According to CCSD(T)//ωB97X-D3(BJ), the gas-phase DEA reaction Si2H4 + e⁻ → Si2H3 + H⁻ (parent molecule: disilene) (remark: not checked against measurements) has an E_th (thermochemical, 0 K) of 2.72 eV.
At the B2GP-PLYP-D3(BJ)//ωB97X-D3(BJ) level, the gas-phase dissociative ionization e⁻ + LuOF → LuF⁺ + O + 2 e⁻ (remark: not checked against measurements) shows an E_th (thermochemical, 0 K) of 12.14 eV.
At the PBE0-D3(BJ)//ωB97X-D3(BJ) level, the gas-phase ion-pair formation e⁻ + GaMe(NH3) → Ga(NH3)⁺ + CH3⁻ + e⁻ (remark: not checked against measurements) shows an E_th (thermochemical, 0 K) of 7.63 eV.
According to ωB97M-V//ωB97X-D3(BJ), the gas-phase ion-pair formation e⁻ + MoO(NMe2)2 → MoO(NMe2)⁺ + NMe2⁻ + e⁻ (remark: not checked against measurements) has an E_th (thermochemical, 0 K) of 9.93 eV.